First-principles data

r²SCAN run on B1 BeO finished: r2SCAN-calculated ε_inf = 3.46; vs measured: BeO (wurtzite, P63mc): electronic permittivity = 2.95
r²SCAN run on rhombohedral O₉P₃RbZn (R32) finished: r2SCAN-calculated ε_inf = 2.27
r²SCAN run on monoclinic ClLaP (P2₁/c) finished: r2SCAN-calculated ε_inf = 7.82
r²SCAN run on BaCdSb2 (Imm2) finished: r2SCAN-calculated ε_inf = 21.49
r²SCAN run on trigonal CaP₂Zn₂ (P-3m1) finished: r2SCAN-calculated ε_inf = 9.65
r²SCAN run on tetragonal F₄KLa (P4/mmm) finished: r2SCAN-calculated ε_inf = 2.22
r²SCAN run on O₂Ti-B finished: r2SCAN-calculated ε_inf = 5.49; vs measured: O2Ti (rutile, P42/mnm): electronic permittivity = 7.33 (low temperature)
r²SCAN run on LaAgOTe (P4/nmm) finished: r2SCAN-calculated ε_inf = 7.52
r²SCAN run on tetragonal K₂S₄TlV (I-42m) finished: r2SCAN-calculated ε_inf = 5.01
r²SCAN run on tetragonal InK₂Li₃Te₄ (P4₂/nnm) finished: r2SCAN-calculated ε_inf = 5.02
r²SCAN run on monoclinic B₄C₂Lu₂O₁₂ (C2) finished: r2SCAN-calculated ε_inf = 2.80
r²SCAN run on Bi2TeO6 (P21/c) finished: r2SCAN-calculated ε_inf = 5.45